We ran B3LYP-D4/C-PCM on the third intermediate in the aqueous cleavage of the Si-O bond of SiF3-OSi(OH)3 (a cluster model of SiO2) by F⁻ (3 further explicit waters, etchant at 1 mol/L, associative path; at this point: adduct) and found that its distance between the central Si and the leaving O is 2.023 Å.

We ran B3LYP-D4/C-PCM on the second transition state in the aqueous cleavage of the Si-O bond of Si(CH2Cl)(OH)2-OSiH3 (a cluster model of a low-k film or a silane's monolayer) by F⁻ (3 further explicit waters, etchant at 1 mol/L, associative path; at this point: Si-O breaks) and found that its distance between the central Si and the leaving O is 2.365 Å and its unsigned wavenumber of the imaginary mode is 136 cm^-1.

When the second transition state in the aqueous cleavage of the Si-O bond of SiF2-O in the ring SiF2O(SiH2O)3 (a cluster model of SiO2) by HF with H3O⁺ (3 further explicit waters, etchant at 1 mol/L, its parts already together, associative path; at this point: H transfer) is calculated with B3LYP-D4/C-PCM, the distance between the central Si and the leaving O is 1.627 Å and the unsigned wavenumber of the imaginary mode is 361 cm^-1.

When the third transition state for Si–O bond cleavage in Si(OSiH3)(OH)2-OSiH3 (SiO2 cluster model) by HF in water (3 further explicit waters, etchant at 1 mol/L, associative path; at this point: Si-O breaks) is calculated with B3LYP-D4/C-PCM, the distance between the central Si and the leaving O is 2.275 Å and the unsigned wavenumber of the imaginary mode is 146 cm^-1.

We ran ωB97X-D3(BJ) on gaseous Si(O)MeF⁺ (doublet, cation of: fluoro(methyl)oxosilicon) and found that its Si–O distance is 1.622 Å, its Si–C distance is 1.805 Å, its Si–F distance is 1.542 Å, its C–Si–F valence angle is 124 degrees, its C–Si–O valence angle is 122 degrees and its F–Si–O valence angle is 113 degrees.

When the second intermediate in the aqueous cleavage of the Si-O bond of SiF3-OSiH3 (a cluster model of SiO2) by water (helped by H2SO4) (3 further explicit waters, etchant at 1 mol/L, its parts already together, associative path; at this point: adduct) is calculated with B3LYP-D4/C-PCM, the distance between the central Si and the leaving O is 1.683 Å.

When the first intermediate in the aqueous cleavage of the Si-O bond of SiF3-OSi(OSiH3)3 (a cluster model of SiO2) by HF with H3O⁺ (3 further explicit waters, etchant at 1 mol/L, its parts already together, associative path; at this point: adduct) is calculated with B3LYP-D4/C-PCM, the distance between the central Si and the leaving O is 1.650 Å.

We ran ωB97X-D3(BJ) on the transition state of the gas-phase reaction H2O + Si(NH2)4 → NH3 + Si(OH)(NH2)3 (singlet path; second reactant: a molecular model of an amino group; surface modeled: silicon nitride) and found that its d(Si–O) of the forming bond is 2.12 Å and its BO_Mayer(Si–O) of the forming bond is 0.55.

We ran B3LYP-D4/C-PCM on the second transition state in the aqueous cleavage of the Si-O bond of Si(OH)F2-OSiH3 (a cluster model of SiO2) by water (3 further explicit waters, in pure water, associative path; at this point: H transfer) and found that its distance between the central Si and the leaving O is 1.659 Å and its unsigned wavenumber of the imaginary mode is 411 cm^-1.

When the gas-phase reaction Si(CH3)3(N(CH3)2) + Si(OCH3)(OSiH3)3 → Si(CH3)3(OCH3) + Si(OSiH3)3(N(CH3)2) (second reactant: a molecular model of a methoxy group; surface modeled: silica) is calculated with ωB97X-D3(BJ), the newly formed Si–O bond distance in product 1 is 1.66 Å, the Mayer bond order of the new Si-O bond in the first product is 1.12, the first product's Hirshfeld charge on silicon is 0.43 e, the Si-N bond length in the second product (bond formed by the reaction) is 1.69 Å, the Mayer bond order of the new Si-N bond in the second product is 1.21 and the Hirshfeld charge of the reaction-site Si atom in the second product is 0.57 e.

When the second transition state in the aqueous cleavage of the Si-O bond of Si(OH)3-OH by HO2⁻ (keeping its O-O bond) (3 further explicit waters, etchant at 1 mol/L, associative path; at this point: Si-O breaks and H transfer) is calculated with B3LYP-D4/C-PCM, the distance between the central Si and the leaving O is 2.008 Å and the unsigned wavenumber of the imaginary mode is 181 cm^-1.

When the second transition state of water attack on the SiO2 model cluster Si(OSiH3)2(OCH3)-OSiH3 in aqueous solution (Si–O cleavage pathway) (3 further explicit waters, in pure water, associative path; at this point: H transfer) is calculated with B3LYP-D4/C-PCM, the distance between the central Si and the leaving O is 1.749 Å and the unsigned wavenumber of the imaginary mode is 454 cm^-1.

We ran B3LYP-D4/C-PCM on the second reaction intermediate (IM2) in the aqueous-phase Si–O scission of the SiO2 model cluster Si(OSiH3)2F-OSiH3 by H3PO4 (3 further explicit waters, etchant at 1 mol/L, associative path; at this point: adduct) and found that its distance between the central Si and the leaving O is 1.953 Å.

We ran B3LYP-D4/C-PCM on the first transition state (TS1) of Si–O bond cleavage by H2O, assisted by H2SO4, in the Si(OH)2F-OSi(OH)3 cluster model of SiO2 in water (3 further explicit waters, etchant at 1 mol/L, its parts already together, associative path; at this point: Si-O forms) and found that its distance between the central Si and the leaving O is 1.621 Å, its unsigned wavenumber of the imaginary mode is 168 cm^-1, its incipient Si–O bond length is 2.320 Å and its bond angle between the attacking and departing groups is 82 degrees.

When the transition state of the gas-phase ligand exchange Ir(acac)(CO)2 + SiCl4 → IrCl(CO)2 + SiCl3OC(CH3)(CHC(CH3)(O)) (singlet path, step 1 of 2; acac: acetylacetonate) is calculated with ωB97X-D3(BJ), the Si–O separation for the bond created by the reaction is 1.84 Å and the Mayer bond order of the Si–O bond formed in the reaction is 0.67.

We ran B3LYP-D4/C-PCM on the second transition state in the aqueous cleavage of the Si-O bond of Si(OSiH3)2F-OSiH3 (a cluster model of SiO2) by acid hydrolysis with H3O⁺ (3 further explicit waters, etchant at 1 mol/L, associative path; at this point: Si-O breaks and 2 H transfers) and found that its distance between the central Si and the leaving O is 2.328 Å and its unsigned wavenumber of the imaginary mode is 200 cm^-1.

We ran B3LYP-D4/C-PCM on the intermediate (IM) on the aqueous-phase pathway for Si–O bond breaking by HCl in the Si(OSiH3)(OH)2-OSiH3 cluster model of SiO2 (3 further explicit waters, etchant at 1 mol/L, its parts already together, associative path; at this point: adduct) and found that its distance between the central Si and the leaving O is 1.865 Å, its new Si–Cl bond length is 2.291 Å and its angle subtended at the central atom by the added group and the leaving group is 179 degrees.

When the second intermediate in the aqueous cleavage of the Si-O bond of SiF3-OSO2OH (a cluster model of SiO2 in sulfuric acid) by H3PO4 (3 further explicit waters, etchant at 1 mol/L, associative path; at this point: adduct) is calculated with B3LYP-D4/C-PCM, the distance between the central Si and the leaving O is 1.818 Å.

We ran B3LYP-D4/C-PCM on the second transition state in the aqueous cleavage of the Si-O bond of Si(CH3)2(OH)-OH (a cluster model of a low-k organosilicate) by HF (3 further explicit waters, etchant at 1 mol/L, associative path; at this point: Si-O breaks and 2 H transfers) and found that its distance between the central Si and the leaving O is 1.851 Å and its unsigned wavenumber of the imaginary mode is 738 cm^-1.

When the first transition state in the aqueous cleavage of the Si-O bond of Si(OH)3-OH by NH2O⁻ (3 further explicit waters, etchant at 1 mol/L, associative path; at this point: Si-O forms) is calculated with B3LYP-D4/C-PCM, the distance between the central Si and the leaving O is 1.706 Å, the unsigned wavenumber of the imaginary mode is 169 cm^-1, the incipient Si–O bond length is 2.283 Å and the bond angle between the attacking and departing groups is 178 degrees.

When the SiO2 model cluster Si(OH)3-OSi(OH)3 at the second transition state of its silicon–oxygen bond scission by HF in aqueous medium (3 further explicit waters, etchant at 1 mol/L, associative path; at this point: H transfer) is calculated with B3LYP-D4/C-PCM, the distance between the central Si and the leaving O is 1.844 Å and the unsigned wavenumber of the imaginary mode is 541 cm^-1.

When the third transition state for Si–O bond cleavage in SiF3-OSiH3 (SiO2 cluster model) by HCl in water (3 further explicit waters, etchant at 1 mol/L, its parts already together, associative path; at this point: Si-Cl forms and 2 H transfers) is calculated with B3LYP-D4/C-PCM, the distance between the central Si and the leaving O is 1.748 Å, the unsigned wavenumber of the imaginary mode is 58 cm^-1, the incipient Si–Cl bond length is 2.495 Å and the bond angle between the attacking and departing groups is 87 degrees.

When the second transition state in the aqueous cleavage of the Si-O bond of Si(CH3)(OH)2-OSiH3 (a cluster model of a low-k organosilicate) by NH2O⁻ (3 further explicit waters, etchant at 1 mol/L, associative path; at this point: Si-O breaks) is calculated with B3LYP-D4/C-PCM, the distance between the central Si and the leaving O is 2.331 Å and the unsigned wavenumber of the imaginary mode is 164 cm^-1.

When the SiO2 model cluster Si(OH)3-OSiF3 at the first transition state of its silicon–oxygen bond cleavage by HF in aqueous medium (3 further explicit waters, etchant at 1 mol/L, associative path; at this point: Si-F forms and 2 H transfers) is calculated with B3LYP-D4/C-PCM, the distance between the central Si and the leaving O is 1.677 Å, the unsigned wavenumber of the imaginary mode is 170 cm^-1, the incipient Si–F bond length is 2.290 Å and the bond angle between the attacking and departing groups is 179 degrees.